Computed values

Calculations on tetragonal AuAg2Sb [No. 139] with r2SCAN yield a mean Bader charge on silver atoms of 0.11 e, a mean Bader charge on gold atoms of -0.46 e and a mean Bader charge on antimony atoms of 0.24 e.